Simulation summary

SrMnZnP (strontium manganese zinc phosphide) (space group P4/nmm) by DFT-r2SCAN → cell volume per atom 20.5 A^3/atom
Zr3TiC2Pb2 (space group P3m1) by PET-MAD-S 1.6 (machine-learned potential) → lowest zone-center optical phonon frequency (negative if imaginary) 41.87 cm-1
MnNi3 intermetallic (space group P63/mmc) by DFT-PBEsol → average nearest-neighbor distance ⟨dNN⟩ 2.451 angstrom, lattice parameter along the a axis 4.954 angstrom, length of lattice vector c 4.044 angstrom, average distance from the Ni site to its 12 nearest neighbors 2.475 angstrom
chromium(II) sulfide (CrS) (space group P63/mmc), (0001) plane strained biaxially by -1.2% by DFT-HSE06 → calculated E_gap 0.00 eV
chalcopyrite silver aluminum selenide (space group I-42d) by DFT-r2SCAN → bulk modulus B 60 GPa
HfOSe (space group P4/nmm) by DD-r²SCANH → calculated E_gap 1.75 eV
Y4N3 (yttrium nitride) (space group R-3m) by DFT-PBEsol → average DOS within approximately ±0.2 eV of the Fermi level 0.225 states/eV per atom
Ti4MoCu3 intermetallic (space group P4/mmm), [100] axis strained uniaxially by -2.4% by DFT-r2SCAN → length of lattice vector c 12.18 angstrom, mass density 6.735 g/cm3, average nearest-neighbor distance ⟨dNN⟩ 2.669 angstrom, d_min(Cu–first shell) 2.660 angstrom, longest Cu bond length in the first coordination shell 3.164 angstrom, mean ε_trans 0.943 %
Ru2RhAl4 intermetallic (space group R-3m) by DFT-PBEsol → calculated E_gap 0.00 eV
TaNbAs2 (space group Pc) by LAK → cell volume per atom 18.1 A^3/atom
In3O (indium oxide) (space group P6322) by DFT (LDA) → average DOS within approximately ±0.2 eV of the Fermi level 0.214 states/eV per atom
Sr3MoO6 (strontium molybdenum oxide) (space group C2/m) by evGW@r²SCAN → calculated E_gap 4.57 eV
Ag2LiSbSe4 (space group I-42m) by WC → cell volume per atom 26.8 A^3/atom
Cd7ZnS6Se2 (space group P3m1) by Stillinger-Weber (force field) → G_Hill 39.28 GPa, modulus of elasticity (Hill average) 97.27 GPa, elastic constant C11 116.8 GPa, elastic constant C12 36.52 GPa, elastic constant C13 32.34 GPa, elastic constant C33 121.2 GPa
KNaSe (space group P4/nmm) by MACE-MPA-0 (machine-learned potential) (remark: without LO-TO splitting) → highest-frequency Γ mode without LO–TO splitting 199 cm-1
Pd4AuNiSn4 (space group Pm) by MACE-MPA-0 (machine-learned potential) (remark: without LO-TO splitting) → highest-frequency Γ mode without LO–TO splitting 210 cm-1
MnFeHfSi2 (manganese iron hafnium silicide) (space group I-4m2) by DFT-PBEsol → cell volume per atom 13.6 A^3/atom
HfFe4Zr intermetallic (space group F-43m) by DFT-r2SCAN → total magnetic moment per atom 1.21 Bohr magnetons per atom
Sr2AsI (space group R-3m) by AFQMC → E_coh 3.575 eV/atom
AgCrTe2 (silver chromium telluride) (space group R-3m) by DFT-HSE06 (remark: doubtful) → calculated E_gap 0.22 eV
Mg2Al2MnS6 (magnesium aluminum manganese sulfide) (space group C2/m) by PBEsol+SOC → maximum local spin moment 4.256 Bohr magnetons, maximum absolute m_orb over all atomic sites 0.004 Bohr magnetons
scheelite-type potassium pertechnetate, (001) plane strained biaxially by -0.8% by rSCAN → electron effective mass 2.65 m₀
In4ZrTe4 (indium zirconium telluride) (space group P-1) by DFT-PBEsol → cell volume per atom 29.9 A^3/atom
Ba3Sn2Ge2 (barium tin germanide) (space group Immm) by SCAN+rVV10 → average DOS within approximately ±0.2 eV of the Fermi level 0.505 states/eV per atom